DFT results

- α-cristobalite SiO<sub>2</sub>(101) with a single-silanol surface concentration of 4.9 × 10¹⁴ cm⁻², reaction O-SnMe3* + NH3 → O-SnMe2(NH2)* + CH4 (co-reactant's ligand exchange; following O-H* + SnMe4 → O-SnMe3* + CH4; the grafted Sn is bonded to one O of the surface), 1.63 nm² cell: transition-state theory on HSE06-D3(BJ)//r²SCAN+rVV10 with a ωB97M-V cluster correction (remark: r2SCAN+rVV10 missed its lab check on barriers; a higher saddle may lie on the way) log10 of the rate of crossing the barrier in s⁻¹ (from the gas at 1 Torr, per free site, 100 °C) -13.8, log10 of the rate of crossing the barrier in s⁻¹ (from the gas at 1 Torr, per free site, 200 °C) -10.6, log10 of the rate of crossing the barrier in s⁻¹ (from the gas at 1 Torr, per free site, 300 °C) -8.4, log10 of the rate of crossing the barrier in s⁻¹ (from the gas at 1 Torr, per free site, 400 °C) -6.9, log10 of the rate constant of crossing the barrier in s⁻¹ (from the adsorbed state, 100 °C) -11.2, log10 of the rate constant of crossing the barrier in s⁻¹ (from the adsorbed state, 200 °C) -6.4
- β-Si3N4(0001) with 6.0 NH2 and 6.0 NH per nm², etch step (*N)SnF3 + HCl(g) → *NH + SnClF3(g) (HCl breaking the last Sn-N back bond; once the site has reacted with 2 HF; Sn in place of the reacting Si atom; the site also has a dative bond to *NH; the site also has a dative bond to *NH2), 1.50 nm² cell: transition-state theory on HSE06-D3(BJ)//r²SCAN+rVV10 (remark: r2SCAN+rVV10 missed its lab check on barriers; a higher saddle may lie on the way; the products lie above the transition state; the saddle covers only a later part of the step) log10 of the rate of crossing the barrier in s⁻¹ (from the gas at 1 Torr, per free site, 250 °C) -2.1, log10 of the rate of crossing the barrier in s⁻¹ (from the gas at 1 Torr, per free site, 600 °C) -0.4
- hydroxylated monoclinic HfO<sub>2</sub>(-111), with 2.3 terminal OH and 2.3 bridging OH per nm², reaction O-H* + Si3H8 → O-SiH2(SiH3)* + SiH4 (first ligand exchange), 1.31 nm² cell: transition-state theory on HSE06-D3(BJ)//r²SCAN+rVV10 (remark: r2SCAN+rVV10 missed its lab check on barriers) log10 of the rate of crossing the barrier in s⁻¹ (from the gas at 1 Torr, per free site, 200 °C) 1.4, log10 of the rate of crossing the barrier in s⁻¹ (from the gas at 1 Torr, per free site, 300 °C) 1.1, log10 of the rate of crossing the barrier in s⁻¹ (from the gas at 1 Torr, per free site, 400 °C) 1.0, log10 of the rate constant of crossing the barrier in s⁻¹ (from the adsorbed state, 100 °C) 1.4, log10 of the rate constant of crossing the barrier in s⁻¹ (from the adsorbed state, 200 °C) 3.8, log10 of the rate constant of crossing the barrier in s⁻¹ (from the adsorbed state, 300 °C) 5.3
- Ge(100)-(2×1) bearing one H and one SH per dimer, with the SH groups lined up along one side of the row, etch step (*Ge)2(*GeH)Ge(SH) + H2O(g) → (*Ge)2(*GeH)Ge(OH) + H2S(g) (H2O replacing SH), at a site where one Ge atom starts bonded to S at 2.26, Ge at 2.45, Ge at 2.46, Ge at 2.50 Å, 1.28 nm² cell: transition-state theory on HSE06-D3(BJ)//r²SCAN+rVV10 (remark: r2SCAN+rVV10 missed its lab check on barriers) log10 of the rate of crossing the barrier in s⁻¹ (from the gas at 1 Torr, per free site, 25 °C) -12.8, log10 of the rate of crossing the barrier in s⁻¹ (from the gas at 1 Torr, per free site, 250 °C) -6.5, log10 of the rate of crossing the barrier in s⁻¹ (from the gas at 1 Torr, per free site, 600 °C) -3.1, log10 of the rate constant of crossing the barrier in s⁻¹ (from the adsorbed state, 25 °C) -8.8, log10 of the rate constant of crossing the barrier in s⁻¹ (from the adsorbed state, 250 °C) 0.0, log10 of the rate constant of crossing the barrier in s⁻¹ (from the adsorbed state, 600 °C) 4.6
- Si<sub>0.5</sub>Ge<sub>0.5</sub>(100)-2×1 with one H saturating the dangling bond of each dimer atom, etch step (*Ge)(*Si)(*SiH)GeH + HF(g) → (*Si)(*SiH)GeHF + *GeH (HF breaking the Ge-Ge back bond), at the Ge that starts bonded to H at 1.54, Si at 2.40, Si at 2.46 and Ge at 2.44 Å, whose 2.44 Å bond breaks, 1.22 nm² cell: transition-state theory on rev-vdW-DF2//r²SCAN+rVV10 (remark: r2SCAN+rVV10 missed its lab check on barriers; one random arrangement of the alloy) log10 of the rate of crossing the barrier in s⁻¹ (from the gas at 1 Torr, per free site, 25 °C) -20.0, log10 of the rate of crossing the barrier in s⁻¹ (from the gas at 1 Torr, per free site, 250 °C) -10.0, log10 of the rate of crossing the barrier in s⁻¹ (from the gas at 1 Torr, per free site, 600 °C) -4.7, log10 of the rate constant of crossing the barrier in s⁻¹ (from the adsorbed state, 25 °C) -14.0, log10 of the rate constant of crossing the barrier in s⁻¹ (from the adsorbed state, 250 °C) -2.9
- clean m-WO<sub>3</sub>(001), etch step CHF3(g) → CHF2 (on 1 O) + F (on 1 W) (CHF3 breaking its C-F bond), 1.08 nm² cell: transition-state theory on HSE06-D3(BJ)//r²SCAN+rVV10 (remark: not checked against measurements; a lower path may exist) log10 of the rate of crossing the barrier in s⁻¹ (from the gas at 1 Torr, per free site, 25 °C) -28.1, log10 of the rate of crossing the barrier in s⁻¹ (from the gas at 1 Torr, per free site, 250 °C) -15.5, log10 of the rate of crossing the barrier in s⁻¹ (from the gas at 1 Torr, per free site, 600 °C) -8.7, log10 of the rate constant of crossing the barrier in s⁻¹ (from the adsorbed state, 25 °C) -22.7, log10 of the rate constant of crossing the barrier in s⁻¹ (from the adsorbed state, 250 °C) -7.9, log10 of the rate constant of crossing the barrier in s⁻¹ (from the adsorbed state, 600 °C) 0.0
- amorphous Al<sub>2</sub>O<sub>3</sub> with 7.2×10¹⁴ F atoms/cm², ligand transfer F* + Zn(CH3)2 → CH3* + ZnF(CH3), which hands CH3 to a top Al atom (originally bonded to 2 O and 2 F), 1.11 nm² cell: transition-state theory on HSE06-D3(BJ)//r²SCAN+rVV10 (remark: r2SCAN+rVV10 missed its lab check on barriers; one patch of a glass that a learned potential made; the products lie above the transition state; the surface is metastable, as it has a lower form) log10 of the rate of crossing the barrier in s⁻¹ (from the gas at 1 Torr, per free site, 150 °C) 1.7, log10 of the rate of crossing the barrier in s⁻¹ (from the gas at 1 Torr, per free site, 250 °C) 1.6, log10 of the rate of crossing the barrier in s⁻¹ (from the gas at 1 Torr, per free site, 350 °C) 1.6, log10 of the rate constant of crossing the barrier in s⁻¹ (from the adsorbed state, 150 °C) 6.0, log10 of the rate constant of crossing the barrier in s⁻¹ (from the adsorbed state, 250 °C) 7.2, log10 of the rate constant of crossing the barrier in s⁻¹ (from the adsorbed state, 350 °C) 8.0
- bare GaAs(111)A(2×2) slab, reaction Zn(CH3)2(g) → ZnCH3* + CH3* (dissociative adsorption; ZnCH3 goes to the As atom and CH3 to the Ga atom) at two bonded surface atoms (bare Ga and bare As), 1.66 nm² cell: transition-state theory on HSE06-D3(BJ)//r²SCAN+rVV10 (remark: r2SCAN+rVV10 missed its lab check on barriers; a lower path may exist) log10 of the rate of crossing the barrier in s⁻¹ (from the gas at 1 Torr, per free site, 400 °C) 4.1, log10 of the rate of crossing the barrier in s⁻¹ (from the gas at 1 Torr, per free site, 550 °C) 3.7, log10 of the rate of crossing the barrier in s⁻¹ (from the gas at 1 Torr, per free site, 700 °C) 3.4, log10 of the rate constant of crossing the barrier in s⁻¹ (from the adsorbed state, 400 °C) 11.0, log10 of the rate constant of crossing the barrier in s⁻¹ (from the adsorbed state, 550 °C) 11.2, log10 of the rate constant of crossing the barrier in s⁻¹ (from the adsorbed state, 700 °C) 11.4
- H-terminated Si(001)-(2×1) with nonrebonded SB steps, reaction SnH4(g) + H* → SnH3* + H2(g) (exchange with a surface group; the molecule's Sn atom gives one of its own H atoms to the leaving group, and takes the surface's) at a surface Si atom at a step's edge, 4.73 nm² cell: transition-state theory on RPBE//r²SCAN+rVV10 (remark: not checked against measurements) log10 of the rate of crossing the barrier in s⁻¹ (from the gas at 1 Torr, per free site, 400 °C) -11.3, log10 of the rate of crossing the barrier in s⁻¹ (from the gas at 1 Torr, per free site, 600 °C) -7.6, log10 of the rate of crossing the barrier in s⁻¹ (from the gas at 1 Torr, per free site, 800 °C) -5.2, log10 of the rate of crossing the barrier in s⁻¹ (from the gas at 1 Torr, per free site, 1000 °C) -3.6
- clean AlSb (110), reaction H2S(g) → SH* + H* (dissociative adsorption; SH goes to the Al atom and H to the Sb atom) at two bonded surface atoms (bare Al and bare Sb), 1.61 nm² cell: transition-state theory on r²SCAN+rVV10 (remark: this method missed its lab check on barriers) log10 of the rate of crossing the barrier in s⁻¹ (from the gas at 1 Torr, per free site, 400 °C) 3.4, log10 of the rate of crossing the barrier in s⁻¹ (from the gas at 1 Torr, per free site, 550 °C) 3.3, log10 of the rate of crossing the barrier in s⁻¹ (from the gas at 1 Torr, per free site, 700 °C) 3.2, log10 of the rate constant of crossing the barrier in s⁻¹ (from the adsorbed state, 400 °C) 7.2, log10 of the rate constant of crossing the barrier in s⁻¹ (from the adsorbed state, 550 °C) 8.3, log10 of the rate constant of crossing the barrier in s⁻¹ (from the adsorbed state, 700 °C) 9.1
- α-AlF<sub>3</sub> (11-20) surface, ligand transfer F* + HI → I* + HF, which hands I to a top Al atom (originally bonded to 5 F), 1.39 nm² cell: transition-state theory on HSE06-D3(BJ)//r²SCAN+rVV10 (remark: r2SCAN+rVV10 missed its lab check on barriers; the products lie above the transition state) log10 of the rate of crossing the barrier in s⁻¹ (from the gas at 1 Torr, per free site, 150 °C) 3.9, log10 of the rate of crossing the barrier in s⁻¹ (from the gas at 1 Torr, per free site, 250 °C) 3.6, log10 of the rate of crossing the barrier in s⁻¹ (from the gas at 1 Torr, per free site, 350 °C) 3.4, log10 of the rate constant of crossing the barrier in s⁻¹ (from the adsorbed state, 150 °C) 7.3, log10 of the rate constant of crossing the barrier in s⁻¹ (from the adsorbed state, 250 °C) 8.2, log10 of the rate constant of crossing the barrier in s⁻¹ (from the adsorbed state, 350 °C) 8.9
- InAs(110) surface, no adsorbates or surface termination groups, reaction H2O → OH* + H* (dissociative adsorption), 1.57 nm² cell: transition-state theory on r²SCAN+rVV10 (remark: this method missed its lab check on barriers) log10 of the rate of crossing the barrier in s⁻¹ (from the gas at 1 Torr, per free site, 200 °C) -3.9, log10 of the rate of crossing the barrier in s⁻¹ (from the gas at 1 Torr, per free site, 300 °C) -2.7, log10 of the rate of crossing the barrier in s⁻¹ (from the gas at 1 Torr, per free site, 400 °C) -1.9, log10 of the rate constant of crossing the barrier in s⁻¹ (from the adsorbed state, 100 °C) -6.2, log10 of the rate constant of crossing the barrier in s⁻¹ (from the adsorbed state, 200 °C) -2.2, log10 of the rate constant of crossing the barrier in s⁻¹ (from the adsorbed state, 300 °C) 0.4
- bare monoclinic ZrO2(001), etch step CH3Cl(g) → CH3 (on 1 O) + Cl (on 2 Zr) (CH3Cl breaking its C-Cl bond), 1.07 nm² cell: transition-state theory on RPBE//r²SCAN+rVV10 (remark: not checked against measurements; the surface is metastable, as it has a lower form) log10 of the rate of crossing the barrier in s⁻¹ (from the gas at 1 Torr, per free site, 250 °C) -15.6, log10 of the rate of crossing the barrier in s⁻¹ (from the gas at 1 Torr, per free site, 600 °C) -8.3
- otherwise clean InSb(110) surface, reaction PH3(g) + Cl* → PH2* + HCl(g) (exchange with a surface group; the molecule's H atom bonds to the surface group's Cl atom, and the rest of the molecule stays on the surface) at a surface In atom, a neighbouring Sb bears H, 1.80 nm² cell: transition-state theory on HSE06-D3(BJ)//r²SCAN+rVV10 (remark: not checked against measurements; the barrier may be largely the molecule's release from another site; the products lie above the transition state; the saddle may be that of another motion) log10 of the rate of crossing the barrier in s⁻¹ (from the gas at 1 Torr, per free site, 300 °C) 0.3, log10 of the rate of crossing the barrier in s⁻¹ (from the gas at 1 Torr, per free site, 400 °C) 0.8, log10 of the rate of crossing the barrier in s⁻¹ (from the gas at 1 Torr, per free site, 500 °C) 1.1, log10 of the rate constant of crossing the barrier in s⁻¹ (from the adsorbed state, 300 °C) 2.4, log10 of the rate constant of crossing the barrier in s⁻¹ (from the adsorbed state, 400 °C) 4.0, log10 of the rate constant of crossing the barrier in s⁻¹ (from the adsorbed state, 500 °C) 5.2
- hydroxylated anatase TiO<sub>2</sub>(001), OH_t density = 4.7 nm⁻² (t = terminal), reaction OH* + EtOH → OEt* + H2O (surface group's replacement), 1.28 nm² cell: transition-state theory on RPBE//r²SCAN+rVV10 (remark: not checked against measurements) log10 of the rate of crossing the barrier in s⁻¹ (from the gas at 1 Torr, per free site, 100 °C) -9.1, log10 of the rate of crossing the barrier in s⁻¹ (from the gas at 1 Torr, per free site, 200 °C) -7.1, log10 of the rate of crossing the barrier in s⁻¹ (from the gas at 1 Torr, per free site, 300 °C) -5.7, log10 of the rate of crossing the barrier in s⁻¹ (from the gas at 1 Torr, per free site, 400 °C) -4.7, log10 of the rate constant of crossing the barrier in s⁻¹ (from the adsorbed state, 100 °C) -0.6, log10 of the rate constant of crossing the barrier in s⁻¹ (from the adsorbed state, 200 °C) 2.2
- hydroxylated (0001) surface of wurtzite-type ZnO, bearing 5.6 bridging OH groups per square nanometre, reaction O-Sn(NMe2)3* + H2O → O-Sn(NMe2)2(OH)* + HNMe2 (co-reactant's ligand exchange; following O-H* + Sn(NMe2)4 → O-Sn(NMe2)3* + HNMe2; the grafted Sn is bonded to one O and one OH of the surface), 1.08 nm² cell: transition-state theory on RPBE//r²SCAN+rVV10 (remark: r2SCAN+rVV10 missed its lab check on barriers; a higher saddle may lie on the way; the barrier may be largely the molecule's release from another site; the polar slab has an unscreened field) log10 of the rate of crossing the barrier in s⁻¹ (from the gas at 1 Torr, per free site, 200 °C) -2.0, log10 of the rate of crossing the barrier in s⁻¹ (from the gas at 1 Torr, per free site, 300 °C) -1.3, log10 of the rate of crossing the barrier in s⁻¹ (from the gas at 1 Torr, per free site, 400 °C) -0.7, log10 of the rate constant of crossing the barrier in s⁻¹ (from the adsorbed state, 100 °C) 1.2, log10 of the rate constant of crossing the barrier in s⁻¹ (from the adsorbed state, 200 °C) 3.9, log10 of the rate constant of crossing the barrier in s⁻¹ (from the adsorbed state, 300 °C) 5.6